Computed values

oxygen interstitial in an amorphous SiO2 capacitor stack with Pt(111) electrodes, 3.9 Å inside the electrode from interface 1, 9.9×10¹³ per cm²; r2SCAN (remark: one site in one model); nearest-neighbor distance of the O atom, to Pt: 1.99 Å; Bader charge of the O atom: -0.82 e